We ran DD-PBE0 on HSE06 geometries on bismuth incorporated on the gallium sublattice (BiGa) in monoclinic Ga₂O₃ (charge +1, spin 1/2, on the Ga site with 6 O at a mean 2.00 Å, about Cs symmetry, nucleus: Bi with 6 O at 2.14 to 2.25 Å, part of the defect and with the most spin) (remark: the isotropic part lacks core polarization) and found that its isotropic ²⁰⁹Bi hyperfine coupling a is 30268 MHz and its b for ²⁰⁹Bi (A∥ = a + 2b) is -10.0 MHz.